Calculated properties

According to r2SCAN+rVV10, the etch step *MoO + *O → MoO2(g) (the Mo is an adatom, and takes O from the terrace) on Mo(110) with 3.6 O per nm² on its terrace (1.12 nm² cell) has an interatomic Mo-O distance in the activated complex (bond made by the reaction) of 2.78 Å, a length of the shortest of 3 scissile Mo-O bonds in the transition-state geometry of 1.99 Å, a Mo–O separation at the saddle point (longest of 3 bonds broken in the reaction) of 2.59 Å and a lower bound on the magnitude of the transition-state imaginary frequency of 231 cm⁻¹.
At the r2SCAN+rVV10 level, the reaction MoF6 → MoF5* + F* on model native oxide of Cu: Cu₂O(100), bridging OH coverage 5.6 per nm² (slab cell with a surface area of 1.43 nm²) shows a Mo–O separation at the saddle point for the bond that forms of 2.14 Å, a F–Cu separation at the saddle point for the bond that forms of 2.10 Å, a dTS(Mo–F) of the bond cleaved in the reaction of 2.79 Å and a lower limit of the transition-state imaginary frequency of 135 cm⁻¹.
At the r2SCAN+rVV10 level, the reaction MoOF4 → MoOF3* + F* (opening one of the surface's Si-O bonds) on methylated a-SiO₂ representing SiOCH, with surface densities of 2.8 nm⁻² for Si-CH₃ and 1.4 nm⁻² for OH (slab cell with a surface area of 1.45 nm²) (remark: one patch of a glass that a learned potential made; the slab may have a lower form) shows a Mo–O separation at the saddle point for the bond that forms of 1.94 Å, a F–Si separation at the saddle point for the bond that forms of 1.66 Å, a dTS(Mo–F) of the bond cleaved in the reaction of 2.44 Å, a dTS(O–Si) of the bond cleaved in the reaction of 2.03 Å and a lower limit of the transition-state imaginary frequency of 44 cm⁻¹.
According to r2SCAN+rVV10, the reaction Mo(CO)6 → Mo(CO)5* + CO on β-Si3N4(0001) with 6.0 OH and 6.0 NH per nm² (1.50 nm² cell) (remark: the slab has a lower form) has a Mo–O separation at the saddle point for the bond that forms of 2.81 Å, a dTS(Mo–C) of the bond cleaved in the reaction of 2.80 Å, a lower limit of the transition-state imaginary frequency of 117 cm⁻¹ and a ZPE contribution to the energy of the transition state measured from the separated reactants of -0.02 eV.
According to r2SCAN+rVV10, the reaction Mo(MeCp)(CO)2(NO) → Mo(MeCp)(CO)(NO)* + CO (Mo(MeCp)(CO)2(NO) = dicarbonyl(methylcyclopentadienyl)(nitrosyl)molybdenum) on hydroxylated m-ZrO₂(1̄11) with 4.5 bridging OH/nm² (slab cell with a surface area of 1.33 nm²) has a Mo–O separation at the saddle point for the bond that forms of 2.12 Å, a dTS(Mo–C) of the bond cleaved in the reaction of 2.54 Å and a lower limit of the transition-state imaginary frequency of 201 cm⁻¹.